DFT results

The removal of one surface atom as ZnCl2(g) on rearranged OH-terminated amorphous InGaZnO4 after adsorption of 3.4 HCl/nm² (1.16 nm² surface cell) was studied in RPBE//r2SCAN+rVV10 (remark: not checked against measurements; a rebuilt layer, which a real surface needn't reach; an upper bound; one patch of a glass that a learned potential made), where its removal energy (at the easiest site found, with any ligands taken from the surface) equals 0.92 eV.
Within r2SCAN with semicore states, an O atom (bonded to 3 In at 2.10 to 2.14 Å) in non-crystalline In2O3 (quenched sample no. 2, free of defects) (remark: such values missed their lab check; a learned potential made the glass) is found to have a quadrupole coupling C_Q of ¹⁷O of 4.97 MHz.
Within rev-vdW-DF2//r2SCAN+rVV10, the clean p(2×2)-reconstructed Si(100) surface with asymmetric (buckled) dimers after uptake of 6.8 F atoms/nm² (1.18 nm² surface cell) (remark: r2SCAN+rVV10 missed its lab check on level shifts) is found to have a shift of the vacuum level from the unmodified surface (against the potential deep in the slab) of 1.24 eV.
the third intermediate in the aqueous cleavage of the Si-N bond of SiH(NH2)2-NHSiH3 (a cluster model of hydrogen-rich nitride or polysilazane) by water (3 further explicit waters, in pure water, associative path; at this point: adduct) was studied in B3LYP-D4/C-PCM, where its Si-N distance (bond to the leaving group) equals 2.081 Å, its Si-O distance (new bond) equals 1.603 Å and its angle between the new bond and the bond to the leaving group equals 91 degrees.
Within PBE0-D3(BJ), the gas-phase reaction B(NHtBu)3 → B(NH2)(NHtBu)2 + Me2C=CH2 is found to have a magnitude of the transition state's imaginary frequency of 983 cm-1, a C-H distance in the transition state (breaking bond) of 1.720 Å, a N-C distance in the transition state (breaking bond) of 1.578 Å and a N-H distance in the transition state (forming bond) of 1.133 Å.
gaseous HOF (name: hypofluorous acid) was studied in r2SCAN-D4//ωB97X-D3(BJ) (remark: not checked against measurements), where its vertical ionization energy equals 12.61 eV, its adiabatic ionization energy equals 12.35 eV, its adiabatic electron affinity (the anion is in loosely held pieces) equals 2.85 eV and its anion vertical detachment energy (the anion is in loosely held pieces) equals 4.35 eV.
Within transition-state theory on RPBE//r2SCAN+rVV10, the ligand transfer F* + SiCl4 → Cl* + SiFCl3, which hands Cl to a top Zr atom (originally bonded to 5 F and 3 O) on fluorinated monoclinic ZrO2(-111), with 18.0 F per nm² (1.33 nm² cell) (remark: r2SCAN+rVV10 missed its lab check on barriers; a higher saddle may lie on the way; the starting site has a lower form; the surface is metastable, as it has a lower form; this method's largest rise lies between other states) is found to have a log10 of the rate of crossing the barrier in s⁻¹ (from the gas at 1 Torr, per free site, 150 °C) of -27.6, a log10 of the rate of crossing the barrier in s⁻¹ (from the gas at 1 Torr, per free site, 250 °C) of -22.2 and a log10 of the rate of crossing the barrier in s⁻¹ (from the gas at 1 Torr, per free site, 350 °C) of -18.5.
The reaction [C2H5O]* + MoOCl4 → Cl* + [C2H5O]MoOCl3 at a full inhibitor layer of ethanol (bound by EtOH + OH* → C2H5O* + H2O; 5.4 per nm²), less one molecule per cell, on amorphous Al2O3 with 7.2 OH/nm² (1.11 nm² surface unit cell, gas-phase pressure of 10 Pa) was studied in transition-state theory on rev-vdW-DF2//r2SCAN+rVV10 (remark: not checked against measurements; in the adsorbed product the ligand only bridges to the surface; one patch of a glass that a learned potential made; the slab has a lower form; with estimated vibrations), where its Arrhenius activation energy of desorption of the gaseous product (400 °C) equals 0.86 eV and its log10 of the rate constant of desorption of the gaseous product in s⁻¹ (400 °C) equals 12.4.
Within r2SCAN+rVV10//rev-vdW-DF2, SiHOH* → SiOH* + H* on Mo(321) (remark: not checked against measurements) is found to have a reaction energy (each species adsorbed separately) of -0.55 eV.
Within r2SCAN-D4//ωB97X-D3(BJ), the gas-phase ion-pair formation e⁻ + tBuCl → CH3CClCH3⁺ + CH3⁻ + e⁻ (parent molecule: tert-butyl chloride) (remark: not checked against measurements) is found to have a thermochemical threshold energy at 0 K of 10.64 eV.
Within transition-state theory on r2SCAN+rVV10 (no better than guessing on published processes), the initial uptake of HfCl4 after the inhibitor butyl(dimethylamino)dimethylsilane (100 Pa; a layer with a one-molecule gap in each cell wherever it stays) on pristine W(110) compared to a-SiO2 with a surface OH density of 4.1 per nm² (precursor partial pressure 10 Pa) (remark: this method missed its lab check on sticking probabilities; first steps on ideal surfaces, not a film's selectivity; one patch of a glass that a learned potential made; the slab has a lower form; this approach missed its lab check on selectivity; uptake on SiO2 may be too high; uptake on W(110) is rough) is found to have a log10 of the uptake rate on W(110) over that on SiO2 (150 °C) of 0.3, a log10 of the uptake rate on W(110) over that on SiO2 (250 °C) of 0.5 and a log10 of the uptake rate on W(110) over that on SiO2 (350 °C) of 0.5.
Within RPBE, a single oxygen atom on the (100) face of copper (remark: not checked against measurements) is found to have an adsorption energy from the free atom (negative if bound) of -4.502 eV.
gaseous Nb(OEt)3⁻ (doublet, anion of: triethoxoniobium) was studied in ωB97X-D3(BJ) (remark: the ion is at best metastable), where its shortest Nb-O distance (center to ligand) equals 1.924 Å, its longest Nb-O distance (center to ligand) equals 1.977 Å, its smallest O-Nb-O angle equals 106 degrees and its largest O-Nb-O angle equals 145 degrees.
Ni(EtCp)2 adsorbed on α-cristobalite SiO2(101) with 4.9 single silanols per nm² (molecularly adsorbed at 0.61 per nm²) was studied in HSE06-D3//r2SCAN+rVV10 (remark: the same calculation in r2SCAN+rVV10 missed its lab check), where its adsorption energy (negative if bound) equals -0.97 eV.
La on C's site in 3C-SiC in F-43m (charge +3, La relaxed off the site, no free-carrier scattering, 1e20 defects/cm³, 300 K, relaxation-time approximation) was studied in PBEsol (partly with r2SCAN force constants) + T-matrix and Boltzmann transport (remark: the same calculation in r2SCAN missed its lab check on dopants that give free carriers; the defect's scattering is probably a little low; may not be converged in the phonon mesh; from a small supercell, whose images affect the defect strongly), where its phonon frequency (below which 50% of the heat is carried) equals 1.8 THz and its phonon mean free path (below which 50% of the heat is carried) equals 1500 nm.
gaseous Ti(MeCp)Br3 (name: tribromo(methylcyclopentadienyl)titanium) was studied in r2SCAN-D4//ωB97X-D3(BJ) (remark: not checked against measurements), where its vertical ionization energy equals 8.74 eV, its adiabatic ionization energy equals 8.51 eV, its vertical electron affinity equals 1.56 eV, its adiabatic electron affinity equals 2.03 eV and its anion vertical detachment energy equals 2.20 eV.
Within ωB97X-D3(BJ), gaseous SiCl3OC(CH3)(CHC(CH3)(O)) is found to have a dipole moment of 8.16 D.
Within r2SCAN, S replacing Ru at the peak of the γ-surface path for a 1/3[1-100] displacement on (0001) in ruthenium in P6_3/mmc (remark: not checked against measurements; the reference site may not be converged; a lower structure may be missing) is found to have a segregation energy (on the site nearest the fault plane, negative if bound) of -0.921 eV and a change in the fault energy per 1% of sites (estimated for a dilute random solution) of -56.8 mJ/m².
Within HSE06 on r2SCAN+rVV10 geometries, layered hexagonal ZnO doped with 50 cat% Mg, held flat (zero external stress, random alloy modelled by one Zn24Mg24O48 SQS) (remark: not checked against measurements) is found to have an energy relative to the wurtzite phase of 31.3 meV per formula unit.
A C atom (in C2H6N; bonded to 3 H and N; one of 2 alike) of the adsorbed product of the step SiMe3(NMe2) → SiMe3* + NMe2* on pristine InP(110) (at a coverage of 0.68/nm²) was studied in PBEsol ΔSCF on r2SCAN+rVV10 geometries (remark: not checked against measurements; the product may have lower forms), where its core-level C 1s binding-energy shift (relative to C bonded to 3 H and N in gaseous SiMe3(NMe2)) equals -1.54 eV.
CH3NC* → CH2NC* + H* on Ir(111) was studied in rev-vdW-DF2 (remark: not checked against measurements), where its reaction energy (each species adsorbed separately) equals 0.15 eV.
B3 (zinc blende) Al0.67Sc0.33N containing 12.5 at.% substitutional Be (cation-site basis) and 4.17% compensating V_N (N-site basis) (zero external stress, random alloy modelled by one Al26Sc16Be6N46 SQS) was studied in r2SCAN+rVV10, where its volume per cation site equals 22.86 Å³.
the gas-phase reaction Al(NMe2)2(OH) → Al(NMe2)(OH) + NMe2 was studied in r2SCAN-D4//PBE0-D3(BJ) (remark: not checked against measurements), where its bond dissociation enthalpy at 298 K equals 345.2 kJ/mol.
Within B2GP-PLYP-D3(BJ)//ωB97X-D3(BJ), the gas-phase dissociation Al(iPr)Cl2 → Al(iPr)Cl + Cl (remark: not checked against measurements) is found to have a bond dissociation energy at 0 K of 5.00 eV.